Computed values

According to r2SCAN+rVV10, Br₂Na₅S₄Sb (Amm2, orthorhombic) has an electron effective mass m* of 1.30 mₑ.